Calculated properties

transition-state theory on r²SCAN+rVV10 run on methylated amorphous SiO₂ with 2.8 Si-CH₃/nm² and 1.4 OH/nm² (model of SiOCH), reaction C4H12NSi* + H2 → C4H13NSi + H* at a full inhibitor layer of bis(dimethylamino)dimethylsilane (bound by SiMe2(NMe2)2 + H* → SiC4H12N* + C2H7N; 0.7 per nm²), in-plane cell area 1.45 nm², pressure of the gas 10 Pa (remark: this method missed its lab check on layers' densities and losses; one patch of a glass that a learned potential made; the slab may have a lower form) finished: log10 of the site-normalized net reaction rate in s⁻¹ at 150 °C, with competing channels neglected = -28.3, log10 of the site-normalized net reaction rate in s⁻¹ at 250 °C, with competing channels neglected = -22.5, log10 of the site-normalized net reaction rate in s⁻¹ at 350 °C, with competing channels neglected = -18.5, log10 of the site-normalized net reaction rate in s⁻¹ at 450 °C, with competing channels neglected = -15.6